Calculated properties

rev-vdW-DF2 run on N2O adsorbate on Rh(111) precovered with acetylacetonate (acac) at an areal density of 1.9 nm⁻², 1.57 nm² cell, acac: acetylacetonate finished: smallest bond length between N of the adsorbate and Rh of the surface = 1.99 Å, smallest bond length between O of the adsorbate and Rh of the surface = 2.06 Å, N–N bond length in the adsorbate = 1.21 Å, N–O bond length in the adsorbate = 1.33 Å